DFT results

## Sc2Pt2Si3 (Cmcm, #63)
r²SCAN results
real part of the dielectric function at 633 nm: 7.2
ε2 at 633 nm: 21

## Mg4Cu2Zn3 (C2/m)
r²SCAN results
real part of the dielectric function at 633 nm: -18
ε2 at 633 nm: 23

## Sr3Pd4P4 (Pmmm, #47)
r²SCAN results
real part of the dielectric function at 633 nm: 0.57
ε2 at 633 nm: 9.8

## BaMo6Te8 (R-3, #148)
r2SCAN+rVV10 results
real part of the dielectric function at 633 nm: 17
ε2 at 633 nm: 7.4

## Pd2CuAg (R3m)
r²SCAN results
real part of the dielectric function at 633 nm: -7.8
ε2 at 633 nm: 17

## SmRh2Ge2 (I4/mmm, #139)
r²SCAN results
real part of the dielectric function at 633 nm: -0.46
ε2 at 633 nm: 16

## La2AuIn7 (P4mm, #99)
r²SCAN results
real part of the dielectric function at 633 nm: -5.3
ε2 at 633 nm: 27

## Ba2ZnNbO6 (Fm-3m, #225)
r²SCAN results
real part of the dielectric function at 633 nm: 1.3
ε2 at 633 nm: 0.32

## Ru2ZnSi (Fm-3m)
r²SCAN results
real part of the dielectric function at 633 nm: -2.1
ε2 at 633 nm: 4.0

## BaIn2Sn3 (P6/mmm, #191)
r²SCAN results
real part of the dielectric function at 633 nm: -21
ε2 at 633 nm: 19

## Pd4Cu3In (P4/mmm, #123)
r²SCAN results
real part of the dielectric function at 633 nm: -8.2
ε2 at 633 nm: 18

## La6Ag2Au (P-3m1)
r²SCAN results
real part of the dielectric function at 633 nm: -12
ε2 at 633 nm: 19

## Ag3Te2 (Ibam)
r²SCAN results
real part of the dielectric function at 633 nm: 6.4
ε2 at 633 nm: 2.5

## Ni6AlSi (P4/mmm, #123)
r²SCAN results
real part of the dielectric function at 633 nm: -13
ε2 at 633 nm: 28

## BaMgZn2Al (I-4m2, #119)
r²SCAN results
real part of the dielectric function at 633 nm: -1.3
ε2 at 633 nm: 22

## TiNi6In (P4/mmm, #123)
r²SCAN results
real part of the dielectric function at 633 nm: -15
ε2 at 633 nm: 30

## Au2Al2Sn (P6_3/mmc, #194)
r²SCAN results
real part of the dielectric function at 633 nm: -5.2
ε2 at 633 nm: 30

## Hf3O (P6_322, #182)
r²SCAN results
real part of the dielectric function at 633 nm: 6.7
ε2 at 633 nm: 17

## Ga2Al2Sn (I4/mmm, #139)
r²SCAN results
real part of the dielectric function at 633 nm: -35
ε2 at 633 nm: 50

## BaSr3Zn (Pm-3m)
r²SCAN results
real part of the dielectric function at 633 nm: -5.6
ε2 at 633 nm: 6.5

## Pd3Se (Immm, #71)
r²SCAN results
real part of the dielectric function at 633 nm: -0.06
ε2 at 633 nm: 20

## SrLa2 (P-3m1, #164)
r²SCAN results
real part of the dielectric function at 633 nm: -9.0
ε2 at 633 nm: 18

## Ag4Au (C2/m, #12)
r²SCAN results
real part of the dielectric function at 633 nm: -17
ε2 at 633 nm: 1.9

## Pd4In3Ga (R3, #146)
r²SCAN results
real part of the dielectric function at 633 nm: -8.7
ε2 at 633 nm: 24